Within PBE0-D3(BJ)//ωB97X-D3(BJ), the insertion AlF3(g) + SiH2(g) → Al(SiH2F)F2(g) is found to have a reaction enthalpy ΔHr (298 K) of -195.9 kJ/mol.
the gas-phase reaction Ca(dmae)2 → Ca(dmae) + dmae (dmae: 2-dimethylaminoethoxo) was studied in a collision-limit estimate on ωB97M-V//PBE0-D3(BJ) (remark: not checked against measurements), where its upper limit of log10 k∞ (k∞ in s⁻¹) at 200 °C equals -30.7, its upper limit of log10 k∞ (k∞ in s⁻¹) at 300 °C equals -21.7 and its upper limit of log10 k∞ (k∞ in s⁻¹) at 400 °C equals -15.3.
Within DFT-LDA, perovskite SrTiO3 with 1 La for Sr and 1 Sc for Ti in 8 formula units (one quasi-random cell, stress-free, space group R3, pseudocubic axes a ≤ b ≤ c, single domain at 0 K and fixed strain) (remark: the same calculation in r2SCAN+rVV10 missed its lab check; a very soft mode makes the permittivity uncertain along one axis; the cell is polar, so this may be a frozen ferroelectric's response; its symmetry isn't settled; omits the quantum motion that keeps real SrTiO3 non-polar) is found to have a lowest principal static dielectric constant of 142, a second-largest principal static dielectric constant of 142 and a largest principal static dielectric constant of 144.
Within DFT-LDA, wurtzite AlN with Gd on 16.7% of the cation sites ((0001) film at -2% biaxial strain, one quasi-random Al40Gd8N48 cell) (remark: not checked against measurements) is found to have an a lattice parameter of 3.144 angstrom and a cell length c of 5.144 angstrom.
The etch reaction CuCl2(s) + NH3(g) → CuCl2(NH3)(g) of bulk CuCl2 (C2/m) was studied in RPBE//r²SCAN+rVV10 (remark: only r2SCAN+rVV10 has a lab check's verdict), where its ΔE_overall per atom removed equals -0.32 eV.
Within PBEsol on r²SCAN geometries, ruthenium interstitial in hydrogenated SiCN glass, 39 at.% hydrogen (mean over cells' lowest sites) (remark: not checked against measurements; the glass is a bond-switching model) is found to have a (2+/+) CTL above the VBM of 0.56 eV and a (+/0) CTL above the VBM of 0.62 eV.
RuO4 adsorbed on a full inhibitor layer of 1,3-dimethylimidazol-2-ylidene (bound by IMe → C5H7N2* + ½ H2; 3.8 per nm²) on bare Ru(0001) (1.57 nm² cell) was studied in optB88-vdW//r²SCAN+rVV10 (remark: not checked against measurements; the adsorbed precursor is ionized, so this holds only at about one per cell), where its molecular adsorption energy, E(surface + molecule) − E(surface) − E(molecule) equals -2.10 eV.
Within r²SCAN with HSE06 band edges, Bi_In in InAl7N8 (Cm) (an ordered alloy, with chemical potentials relative to the elements of -0.17 eV for Bi and 0 eV for In) (remark: not checked against measurements) is found to have a ΔEf(q = +2) with the Fermi energy at the VBM of -0.28 eV, a ΔEf(q = +1) with the Fermi energy at the VBM of 1.60 eV, a ΔEf(q = 0) with the Fermi energy at the VBM of 4.33 eV, a ΔEf(q = -1) with the Fermi energy at the VBM of 9.05 eV, a ΔEf(q = -2) with the Fermi energy at the VBM of 14.05 eV and a midgap formation energy of 3.87 eV.
Within TASK on r²SCAN geometries, crystalline InP (F-43m) containing 6.25 Si_P impurities per hundred P sites (1.2×10²¹ cm⁻³) (periodic array of neutral dopants, at the undoped r2SCAN+rVV10 lattice, no spin-orbit coupling) (remark: not checked against measurements) is found to have a change in energy with doping of the lowest level arising from valence band edge splitting of -0.663 eV, a spectral weight of the lowest VBM-derived level of 11 %, a doping-induced shift of the second-lowest sublevel of the split valence band edge of 0.255 eV and a spectral weight of the second-lowest VBM-derived level of 88 %.
Within r²SCAN on r²SCAN+rVV10 geometries, intact adsorbed AlCl3 on bare α-Al2O3(0001) (coverage 0.73 per nm²) is found to have an adsorbate-induced vacuum level shift relative to the adsorbate-free surface of 0.38 eV.
An O atom (neighbours Ga at 1.90 Å (which has 4 O), Ga at 1.91 Å (4 O), Zn at 2.11 Å (5 O), In at 2.27 Å (5 O)) in InGaZnO4 quenched into the amorphous state at 270 K ps⁻¹ (defect-free, quenched sample 7) was studied in LAK ΔSCF on r²SCAN geometries (remark: not checked against measurements; a learned potential made the glass), where its O 1s chemical shift in binding energy, referenced to the average of all O sites in the defect-free film equals 0.44 eV.
Within PBEsol on r²SCAN+rVV10 geometries, Ge-substituted rutile TiO2 (1 Ge_Ti per 8-f.u. cell) ((110) film clamped to the lattice of SnO2, space group P1, the ideal rutile cell's axes a ≤ b) (remark: not checked against measurements; for one orientation of the dopants) is found to have a mean Born effective charge Z*aa of O of -2.72 e, an avg. O Born effective charge (BEC, bb component) of -2.74 e and a mean oxygen Born dynamical charge along c of -3.01 e.
gaseous Zr(C13H21)(Me)3 (C13H21 has SMILES CC(C)(C)c1cc[c-](C(C)(C)C)c1) (from the crystal with space group P21/c, 4 formula units per primitive cell, hypothetical packing copied from the Hf analogue) was studied in rev-vdW-DF2, where its molecular dipole moment equals 1.68 D and its mean bond length ⟨d(Zr–C)⟩ equals 2.425 angstrom.
Within r2SCAN meta-GGA, Mo_In in bixbyite In2O3 (in its lowest form at each charge) (remark: the supercell may bias an open shell's anisotropy; not checked against measurements) is found to have a minimum dE_f/dε over defect orientations for biaxial tensile strain in the (001) plane, q = +2, EF at the VBM of -2 meV/%, a biaxial strain coefficient of the defect formation energy ((001) plane, tensile positive), highest value over all orientations, charge state +2, Fermi energy at the valence-band edge of 32 meV/%, a strain sensitivity of the defect formation energy under [110] uniaxial tensile stress, signed minimum over orientations (q = +2, Fermi level at VBM) of -17 meV/% and a max ∂E_form/∂ε for [110] uniaxial stress, tension positive, maximum taken over orientations, charge state q = +2, εF = VBM of 16 meV/%.
Within r²SCAN+rVV10, MoCl5 adsorbed on bare Pnma-NiSi(010) (b < a, c) (1.13 nm² cell) (remark: the slab has a lower form) is found to have a shortest Mo–Si distance between the molecule and the surface (Mo in the molecule, Si in the surface) of 2.54 angstrom, a shortest Cl–Si distance between the molecule and the surface (Cl in the molecule, Si in the surface) of 2.21 angstrom, a shortest Cl–Ni distance between the molecule and the surface (Cl in the molecule, Ni in the surface) of 2.26 angstrom, a max. Δd/d0 of the molecule's Mo-Cl bonds on adsorption of 19 % and a net Bader charge on the adsorbed molecule of -1.59 e.
Within r2SCAN meta-GGA, HfO2, polar orthorhombic Pca21 structure, O sublattice 3.12% vacant with no charge compensation ((111) film at -2% biaxial strain, Hf32O62 cell, single domain, axis 1 the long one and 3 along the polarization as counted from fluorite) (remark: not checked against measurements) is found to have an e33 of -1.84 C m⁻², an e31 of -1.23 C m⁻², an e32 of -1.46 C m⁻², an e15 of -0.12 C m⁻² and an e24 of 0.71 C m⁻².
Within HSE06 hybrid DFT, Tc on Si's site in diamond cubic Si (Fd-3m) (charge +1, spin 1, about Td symmetry, nucleus: Si with 4 Si at 2.35 to 2.37 Å, 3.89 Å from the atom with the most spin, mean of 12 alike) (remark: not fully relaxed) is found to have a spin density integrated over the atom's Voronoi cell of 0.015 electrons, a s-projected spin magnetization within the atom's PAW sphere of 0.002 electrons and a p-projected spin magnetization within the atom's PAW sphere of 0.006 electrons.
Within optB88-vdW//rev-vdW-DF2, the reaction PhEt* → cyclo[C(CHCH3)CHCHCHCHCH]* + H* on Mo(110) (PhEt: ethylbenzene) (remark: the same calculation in rev-vdW-DF2 missed its lab check) is found to have a forward barrier Ea,fwd, referenced to the adsorbed reactant of 0.24 eV and an ETS − E(gas-phase reactant) of -2.23 eV.
gaseous SeMeBr (name: bromo(methyl)selenium) was studied in PBE0-D3(BJ)//ωB97X-D3(BJ) (remark: not checked against measurements), where its VIE equals 8.60 eV, its IE_ad equals 8.52 eV, its EA (vertical) equals 0.41 eV, its adiabatic EA equals 1.60 eV and its vertical detachment energy (VDE) of the anion equals 2.78 eV.
Within ωB97X-D3(BJ), gaseous W(vinyl)F5⁺ (doublet, rearranged, cation of: pentafluoro(vinyl)tungsten) is found to have a Hirshfeld charge of the tungsten atom of 1.04 e, a least positive Hirshfeld charge at a single F center of -0.13 e, a highest Hirshfeld charge on any F atom of 0.02 e, a Hirshfeld spin density on W of 0.75, a lowest Hirshfeld spin population (Nα − Nβ) on one F atom of 0.01 and a maximum Hirshfeld Nα − Nβ on one F atom of 0.08.
An O atom (bonded to 2 Ga and 1 Zn; 2.51 Å from the defect) at an O vacancy holding two H (charge 0; as two H on metals; the missing O was bonded to 1 In, 1 Ga and 2 Zn; nearest metals Zn at 1.7 Å, Ga at 1.9 Å, Zn at 2.3 Å, In at 2.4 Å and Zn at 3.5 Å) in amorphous 1:3:2 indium-gallium-zinc oxide was studied in r2SCAN meta-GGA (remark: such values missed their lab check; a learned potential made the glass), where its ¹⁷O quadrupolar coupling constant C_Q equals 4.11 MHz and its quadrupolar asymmetry equals 0.36.
Within r2SCAN meta-GGA, a Hf atom (bonded to 6 O at 2.02 to 2.31 Å and 1 N at 2.36 Å; 2.3 Å into the amorphous HfO2 from the electrode's outer plane) in a stack of amorphous HfO2 layer between (001)-oriented TaN electrodes (remark: one small model of the interface) is found to have a ground-state QTAIM charge of Hf of 2.66 e and an electron gain Δn at the core-hole site (bands within ~1 eV of EF) of 0.50.
Within r²SCAN+rVV10, wurtzite AlN with hafnium substituted on 6.25% of cation sites and a compensating cation-vacancy concentration of 2.08% of cation sites ((0001) film at +1% biaxial strain, one quasi-random Al44Hf3N48 cell, single domain) (remark: not checked against measurements) is found to have an elastic stiffness coefficient c11 (Voigt notation) of 354 GPa, an elastic stiffness coefficient c12 (Voigt notation) of 126 GPa, an elastic stiffness coefficient c13 (Voigt notation) of 109 GPa, an elastic stiffness coefficient c33 (Voigt notation) of 297 GPa and an elastic stiffness coefficient c44 (Voigt notation) of 116 GPa.
Within DFT-LDA, BaTiO3 perovskite ((001) film at 0% biaxial strain, space group R3m, pseudocubic axes a ≤ b) (remark: not checked against measurements) is found to have a unit cell parameter a of 3.948 angstrom, a lattice parameter b of 3.948 angstrom, a unit-cell dimension c of 3.948 angstrom, a formula unit volume Vfu of 61.54 Å3, a ⟨B–X–B⟩ angle (B = octahedral cation, X = bridging anion) of 174.2 deg and a largest departure of a unit-cell angle from 90° of 0.1 deg.
Within GGA-PBEsol, the Ti-terminated C49 TiSi2(010) / 3.2 O atoms per nm² / Si2-terminated C49 TiSi2(010) junction (listed from the bottom up, close-packed rows parallel) (remark: the same calculation in r2SCAN missed its lab check; an idealized interface) is found to have a work of separation along the weakest cleavage plane of 2.67 J/m2.
Within ωB97M-V/SMD//B3LYP-D4, the aqueous cleavage of the Si-O bond of Si(CH2SiH3)(OH)2-OSiH3 (a cluster model of a low-k film or a silane's monolayer) by HF (3 further explicit waters, etchant at 1 mol/L, associative path) (remark: this method missed its lab check) is found to have a free energy of activation ΔG_act (25 °C, max. rise from reactants or any prior minimum) of 61.4 kJ/mol, a log10 of the reaction rate per bond in 1/s from the Eyring equation at 25 °C with 1 M etchant of 2.0 and a log_10 of the per-bond second-order Eyring rate constant (M⁻¹ s⁻¹) at 25 °C in the dilute limit of 2.0.
Within r2SCAN meta-GGA, a single interstitial Co atom in a-Al2O3 (charge 0, mean over cells' lowest sites) (remark: this method missed its lab check; a learned potential made the glass) is found to have a NN distance around Co of 1.92 angstrom.
the nitrogen-on-oxygen substitutional defect in amorphous indium-gallium-zinc oxide (In:Ga:Zn molar ratio of 4:1:1) (at an O site originally bonded to Ga at 2.07 Å, In at 2.18 Å, In at 2.19 Å, In at 2.20 Å) was studied in DD-PBE0 (remark: a learned potential made the glass; not checked against measurements, and a related check on crystals missed; one site in one model), where its energy of reaction of ½N2 with the oxygen vacancy of charge +2 to give a filled site of charge -1 (Fermi level at the bottom of the conduction band, negative if energetically favourable) equals 1.06 eV.
Within HSE06 on r²SCAN geometries, SiC (polytype 4H, P63mc) with 7.6×10²⁰ cm⁻³ of B impurities at 1.56% occupancy of the C sublattice (periodic array of neutral dopants, site beside 4 Si (quasi-cubic), at the undoped r2SCAN lattice, site symmetry 3m, no spin-orbit coupling) (remark: not checked against measurements; another form is close in energy, and other methods may prefer it; its carriers are neither clearly free nor bound) is found to have a total magnetic moment per dopant of 1 μ_B, a local magnetization on B of 0.15 μ_B and a magnetic moment on the ligands of B of 0.10 μ_B.
Within GGA-PBEsol, monoclinic P21/c Hf0.5Zr0.5O2 (clamped to the polar phase's (111) plane at +3% biaxial strain, in its own lowest orientation, one quasi-random Hf16Zr16O64 cell) (remark: not checked against measurements) is found to have a relative energy with respect to the ferroelectric Pca2_1 film of -57.7 meV per formula unit.
wurtzite AlN with 8.33% B and 8.33% La on the cation sublattice (stress-free, one quasi-random Al40B4La4N48 cell) was studied in HSE06 hybrid DFT, where its longitudinal sound velocity v33^D equals 9.66 km/s.
Within HSE06-D3(BJ)//r²SCAN+rVV10, the reaction 2 P (top layer) → P2(g) + a dimer vacancy (desorption of a group V dimer) at the two atoms of one dimer (bare P and bare P) on clean strained Si(001)-(2×1), ε∥ = +3.0% (2.51 nm² cell) (remark: not checked against measurements; no saddle was found) is found to have an activation barrier from the start of the path of 5.26 eV and a maximum uphill energy along the full pathway through desorption, from any state to any later one of 5.28 eV.